At the GGA-PBEsol level, the band of the rock of CH3 bonded to N (the 2nd highest in wavenumber of 4 such; one mode per cell) at the reacting site after the step Hf-O-H* + SiH(NMe2)3 → Hf-O-SiH(NMe2)2* + HNMe2 (earlier: HfCl4 binds at O-H and loses Cl as HCl, then H2O replaces the grafted group's Cl with OH, releasing HCl (three times)) on α-cristobalite SiO2(101) with 4.9 single silanols per nm² (1.6 nm² cell) (remark: not checked against measurements; the product may have lower forms) shows an IR intensity per cell with the field normal to the surface of 7.3 km/mol.